gas-phase reaction Hf(CH3)2Cp2 + Si(OH)3(Si(OH)3) → Hf(Si(OH)3)(CH3)2Cp + Si(OH)3(cyclo[CHCHCHCHCH]), second reactant: a molecular model of an oxygen vacancy, which is an Si-Si bond; surface modeled: silica / ωB97X-D3(BJ) / d(Si–C) of the new bond in the second product: 1.88 Å / Mayer bond index for the Si-C bond formed in the second product: 0.95 / Hirshfeld charge of the silicon atom in the second product: 0.52 e
N(ads) on the (Si,Ti)-terminated (0001) face of Ti₅Si₃, nitrogen in the energetically favored site, area density 2.1 nm⁻² / r2SCAN+rVV10 on rescaled rev-vdW-DF2 geometries (remark: the same calculation in rev-vdW-DF2 missed its lab check on pure metals; the slab may have a lower magnetic state) / energy change on dissociating gaseous NH₃ into one N adatom and 3/2 H₂(g) (negative if energy is released): -1.70 eV